Calculated properties

According to r2SCAN meta-GGA, ZrFeAl5 (P4/mmm, No. 123) has a formation energy of -0.39 eV per atom.
According to r²SCAN+rVV10, C14H14O3 (P21, No. 4) has a mean Bader basin volume (C) of 9.6 Å³, a mean Bader basin volume (H) of 6.0 Å³ and a mean Bader basin volume (O) of 17.0 Å³.
At the r2SCAN meta-GGA level, LaHfF7 (P21, No. 4) shows an elastic constant (C46) of 1.9 GPa.
At the r2SCAN meta-GGA level, HoNiGe3 (Cmmm, No. 65) shows a states at the Fermi level of 0.25 per eV per atom.
At the r2SCAN meta-GGA level, NbVMo2B4 (Amm2, No. 38) (remark: metallic, and in good metals electrons carry most of the heat) shows a bulk over shear modulus of 1.42, a longitudinal sound speed of 8.71 km/s, a transverse sound speed of 5.25 km/s, a mean sound speed of 5.80 km/s, a Debye temperature of 795 K and a minimum lattice thermal conductivity of 2.3 W/(m K).
At the r2SCAN meta-GGA level, Li5Au6Sn (Immm, No. 71) shows a field gradient Vzz (Sn) of 2.24 ×10²¹ V/m² and a field gradient's asymmetry (Sn) of 0.18.
At the r2SCAN meta-GGA level, Ho7Co6Sn23 (P-3m1, No. 164) shows a nearest neighbours (Co–Sn) of 2.56 Å, a nearest neighbours (Sn–Sn) of 2.90 Å and a nearest neighbours (Ho–Sn) of 3.07 Å.
At the r²SCAN+U level, CaInMoF6 (P-31c, No. 163) shows an electron density of states mass of 1.5 m_e, an effective density of conduction states at 300 K of 4.4e+19 per cm³, a distance to the next conduction band of its spin of 0.31 eV, a distance to the conduction bottom of the other spin of 0.21 eV, a hole mass of 2.1 m_e and a hole density of states mass of 2.0 m_e.